{"compound": "ZnEt2 adsorbed on fluorinated monoclinic ZrO2(-111), with 18.0 F per nm²", "system": "coverage 0.75 per nm², intact", "method": "r2SCAN+rVV10", "remark": "the surface is metastable, as it has a lower form; a bond of the surface opens", "shortest bond length between an H atom of the adsorbate and an Zr atom of the surface [Å]": 2.33, "largest Zn-C bond length change upon adsorption [Å]": 0.028, "largest C-H bond length change upon adsorption [Å]": 0.010}